- Pb2Nb2O7 (Cmc21): DFT-r2SCAN heat of formation -2.4 eV/atom
- AlYLaMg (F-43m): MS1 heat of formation -0.3 eV/atom
- AgSc3Lu2Se8 (R3m): DFT-r2SCAN heat of formation -1.8 eV/atom
- LiAsN2 (I-42d): vdW-DF-cx heat of formation -0.2 eV/atom
- NiPdAgIn (Pmmm): optB88-vdW heat of formation -0.2 eV/atom
- YTeF (R-3m): DFT-HSE06 heat of formation -2.8 eV/atom
- AuNb2C (P6_3/mmc): DFT-PBEsol heat of formation -0.5 eV/atom
- Ni4CoFeTa2 (Cmmm): PET-OMat-S (machine-learned potential) heat of formation -0.2 eV/atom